First-principles data

With PBE0-D3(BJ)/SMD//B3LYP-D4 with no outer waters, we obtain for the aqueous conversion of [ZrF3(H2O)5]⁺ (distorted square antiprismatic, singlet) to [ZrF3(H2O)3]⁺ (octahedral, singlet) (balanced with H2O(l)) (remark: not checked against measurements) a standard Gibbs energy change (ΔG°, 25 °C) of -21.9 kJ/mol. Calculations on a freestanding (111) thin film (t = 1.74 nm) of cubic cobalt silicide CoSi2 (space group Fm-3m) (atomic layers: 17, termination: Si on both faces, as-cut spacing to next Si layer: 1.53 Å, temperature: 300 K, transport direction: [1-21]) with RPBE on rescaled r²SCAN geometries (remark: not checked against measurements) yield a G_ball/W (ΔEF = -0.2 eV) of 17.9 G₀/nm, a G_ball/W (ΔEF = -0.1 eV) of 16.5 G₀/nm, a G_ball/W (ΔEF = +0.1 eV) of 16.0 G₀/nm and a G_ball/W (ΔEF = +0.2 eV) of 15.2 G₀/nm. With transition-state theory on r²SCAN+rVV10 (no better than guessing on published processes), we obtain for the initial uptake of MoCl5 after the inhibitor butanal (100 Pa; a full layer wherever it stays) on bare molybdenum(110) versus amorphous SiO2, OH coverage 4.1 nm⁻² (10 Pa precursor partial pressure) (remark: this method missed its lab check on sticking probabilities; first steps on ideal surfaces, not a film's selectivity; one patch of a glass that a learned potential made; the limits are for a further step that takes 1 s or no time; the slab has a lower form; this approach missed its lab check on selectivity; uptake on Mo(110) is rough; uptake on SiO2 may be too low) a lower limit of log10 r_uptake(Mo(110)) − log10 r_uptake(SiO2) at 400 °C of -0.9, a lower limit of log10 r_uptake(Mo(110)) − log10 r_uptake(SiO2) at 550 °C of -3.2, an upper bound of log_10(r_Mo(110)/r_SiO2), r = uptake rate, at 400 °C of 0.3 and an upper bound of log_10(r_Mo(110)/r_SiO2), r = uptake rate, at 550 °C of 0.2. With HSE06 on r²SCAN geometries, we obtain for an O atom (bonded to 1 In and 3 Zn at 1.98 to 2.06 Å) in melt-quenched amorphous InGaZnO4 (quench rate 3 K/ps) (quenched sample no. 2, free of defects) (remark: such values missed their lab check; a learned potential made the glass) a C_Q (e²qQ/h) of ¹⁷O of -2.94 MHz. With LAK, we obtain for α-Ta2C (space group P-3m1) (DFT-r2SCAN optimised crystal structure) a ρλ along the a axis at constant λ of 22.6 ×10⁻¹⁶ Ω m², a resistivity–mean free path product for transport along c, constant-λ approximation of 18.7 ×10⁻¹⁶ Ω m² and a constant-mean-free-path ρλ (harmonic mean over the three principal axes) of 21.1 ×10⁻¹⁶ Ω m². Calculations on one impact of a neutral 15 eV Ar atom on bare Mo(110) (incident along the normal, aimed at a point 0.1 Å from the highest Mo atom, on a line that passes 0.10 Å from Mo at the top and 1.47 Å from Mo 2.1 Å below the top, slab at 0 K, depths below the host's highest atom, negative above it) with r²SCAN molecular dynamics (remark: one trajectory, not a mean) yield a slab kinetic energy at 69.6 fs of 5.05 eV, a slab kinetic energy at 83.6 fs of 4.93 eV, a slab kinetic energy at 124.3 fs of 3.05 eV and a slab kinetic energy at 292.3 fs of 3.92 eV. With PBEsol + harmonic transition-state theory on rescaled r²SCAN geometries and vibrations, we obtain for N diffusing interstitially in hexagonal Zr (space group P6_3/mmc) (approximately isotropic, value for the fastest direction, N2 gas at 1 bar, hypothetical dilute solid solution with no compound phases) (remark: the same calculation in r2SCAN missed its lab check on diffusivities; beyond the dilute limit, so only a formal value) a log10 permeability in atoms/(m·s) at 100 °C of 39.6, a log10 permeability in atoms/(m·s) at 400 °C of 30.1 and a log10 permeability in atoms/(m·s) at 800 °C of 25.8. With ωB97X-D3(BJ), we obtain for the TS of the protolysis BBr3(g) + HCOOH(g) → BBr2OCHO(g) + HBr(g) (on the singlet potential energy surface) an absolute frequency of the imaginary mode of 369 cm⁻¹ and a Hirshfeld charge of the first reactant fragment of -0.10 e. Calculations on cleavage through a sheet of Mo on Cu sites in the (111) plane of Cu (space group Fm-3m) (4.52 Mo per nm² or 1 per 4 primitive cells of the plane, neutral cell, cut between atomic planes 2.06 Å apart) with r2SCAN meta-GGA yield a traction at a rigid opening displacement of 0.25 Å of 18.9 GPa, a traction at a rigid opening displacement of 0.45 Å of 22.7 GPa, a traction at a rigid opening displacement of 0.49 Å of 22.8 GPa, a traction at a rigid opening displacement of 0.65 Å of 21.9 GPa, a traction at a rigid opening displacement of 0.9 Å of 18.3 GPa and a traction at a rigid opening displacement of 1.4 Å of 10.8 GPa. Calculations on the reaction Si-O + H2O → Si-OH + H-O of one molecule with one Si-O bond in borosilicate glass with four B to 15 Si (modelled as Si30B8O72) (at one 1.62 Å bond picked for a low transition state, with the attacked Si bonded to 4 O, and the leaving O to 2 Si at an angle of 149° to the bond) with r²SCAN on r²SCAN+rVV10 geometries (remark: not checked against measurements; the glass is a bond-switching model) yield an energy of the unreacted molecule adjacent to the bond vs. the isolated molecule and guest-free glass of -0.01 eV. With scalar-relativistic MP2, we obtain for a neutral Be atom interacting with a neutral Ti atom in vacuum (unrestricted formalism, lowest electronic state obtained) (remark: unlike r2SCAN's) a net number of unpaired electrons at 0.2 Å of 0.00, a net number of unpaired electrons at 0.25 Å of 0.00, a net number of unpaired electrons at 1.5 Å of 0.00, a net number of unpaired electrons at 1.6 Å of 0.00 and a net number of unpaired electrons at 1.8 Å of 0.00. Calculations on an O atom (bonded to 2 In and 1 Zn at 1.99 to 2.16 Å) in amorphous In-Ga-Zn oxide (In:Ga:Zn = 5:1:6) (defect-free, quenched sample 2) with r²SCAN with semicore states (remark: such values missed their lab check; a learned potential made the glass) yield a C_Q (e²qQ/h) of ¹⁷O of 4.49 MHz. With r2SCAN meta-GGA, we obtain for polar orthorhombic (Pca21) HfO2 ((111) film at +2% biaxial strain, uniform polarization reversal through the tetragonal structure) (remark: the same calculation in r2SCAN+rVV10 missed its lab check; the tetragonal structure is no minimum here, so the path may pass by others; real films switch at far lower fields) an Ec,int from the path's maximum slope, forward direction of 14.7 MV/cm and an Ec,int from the path's maximum slope, backward direction of 14.6 MV/cm. Calculations on hexagonal Zr-Ga-Sn compound Zr5GaSn3 (space group P6_3/mcm) (DFT-r2SCAN optimised crystal structure) with LAK + Boltzmann transport with a constant mean free path (remark: the same calculation in r2SCAN missed its lab check; the mean Hall coefficient's sign depends on the scattering that is assumed; may not be converged; so anisotropic that a polycrystal's value can lie far from the mean) yield a low-field Hall coefficient R0 for H ∥ a at T = 295 K of -0.898 ×10⁻¹⁰ m³/C, an ordinary Hall resistivity per unit field ρH/B at 295 K for weak B along c (negative for electron-like conduction) of -1.67 ×10⁻¹⁰ m³/C and an orientationally averaged weak-field ordinary Hall coefficient at 295 K of -1.16 ×10⁻¹⁰ m³/C. Calculations on the transformation of surface-bound Ta(NH2)Cl3 into surface-bound Ta(HCl)(NH)Cl2 on the nitrogen-terminated (10-11) face of epsilon-TaN with RPBE//rev-vdW-DF2 yield an intrinsic activation energy of the surface step, from the adsorbed reactant of 1.47 eV. Calculations on Al–I scission (Al(N(CH3)2)I2* → Al(N(CH3)2)I* + I*) on the Al termination of γ-TiAl(110) with rev-vdW-DF2 (remark: this method missed its lab check) yield an intrinsic activation energy of the surface step, from the adsorbed reactant of 0.05 eV and a transition-state energy relative to the gas-phase reactant of -2.57 eV.